Compound & Case & Theory & Remark & Bond dissociation energy at 0 K [eV] \\
\hline
gas-phase dissociation InMe3(NHMe2) → InMe3 + HNMe2 & - & CCSD(T)//ωB97X-D3(BJ) & not checked against measurements & 0.86 \\
the gas-phase dissociation TaF4(NCO) → TaF3(NCO) + F & - & CCSD(T)//ωB97X-D3(BJ) & not checked against measurements & 5.96 \\
gas-phase dissociation PtMe3(NH2) → PtMe3 + NH2 & - & B2GP-PLYP-D3(BJ)//ωB97X-D3(BJ) & not checked against measurements & 2.64 \\
gas-phase dissociation CuCp(N2) → Cu(N2) + Cp & - & CCSD(T)//ωB97X-D3(BJ) & not checked against measurements; some of this molecule's thresholds have a large triples correction; a ligand is only loosely held, with no true bond & 3.86 \\
vapor-phase elimination of atomic Cl from Nb(CF$_{3}$)Cl$_{4}$ to give Nb(CF$_{3}$)Cl$_{3}$ & - & ωB97M-V//ωB97X-D3(BJ) & not checked against measurements & 2.96 \\
gas-phase dissociation Co(NH2)(iPr-amd) → Co(NH2) + iPr-amd & iPr-amd: N,N'-diisopropylacetamidinato & B2GP-PLYP-D3(BJ)//ωB97X-D3(BJ) & not checked against measurements & 4.38 \\
gas-phase dissociation Zr(MeCp)Me → ZrMe + MeCp & - & CCSD(T)//ωB97X-D3(BJ) & not checked against measurements; a ground state's spin is unsure; spin-contaminated & 4.57 \\
gas-phase dissociation Pt(OH)(hfac) → Pt(hfac) + OH & hfac: hexafluoroacetylacetonato & PBE0-D3(BJ)//ωB97X-D3(BJ) & not checked against measurements & 3.43 \\
the gas-phase dissociation BMe2(StBu) → BMe2 + StBu & - & CCSD(T)//ωB97X-D3(BJ) & not checked against measurements & 4.53 \\
vapor-phase elimination of atomic Cl from MoCl$_{5}$(NiPr$_{2}$) to give MoCl$_{4}$(NiPr$_{2}$) & - & r2SCAN-D4//ωB97X-D3(BJ) & not checked against measurements & 1.26 \\
gas-phase dissociation Mn(OH)(Me-amd) → Mn(Me-amd) + OH & Me-amd: N,N'-dimethylacetamidinato & r2SCAN-D4//ωB97X-D3(BJ) & not checked against measurements & 4.31 \\
the gas-phase dissociation Ti(OMe)4(NHMe2) → Ti(OMe)4 + HNMe2 & - & B2GP-PLYP-D3(BJ)//ωB97X-D3(BJ) & not checked against measurements & 0.64 \\
the gas-phase dissociation YEt2(NH2) → YEt2 + NH2 & - & CCSD(T)//ωB97X-D3(BJ) & not checked against measurements & 4.32 \\
the gas-phase dissociation Ni(OH)(dmap) → Ni(OH) + dmap & dmap: 1-dimethylamino-2-propoxo & B2GP-PLYP-D3(BJ)//ωB97X-D3(BJ) & not checked against measurements; spin-contaminated; an electronic state is unsure & 5.05 \\
gas-phase dissociation V(O)Et3 → V(O)Et2 + C2H5 & - & B2GP-PLYP-D3(BJ)//ωB97X-D3(BJ) & not checked against measurements & 2.38 \\
gas-phase dissociation TaF4(SMe) → TaF3(SMe) + F & - & CCSD(T)//ωB97X-D3(BJ) & not checked against measurements & 5.99 \\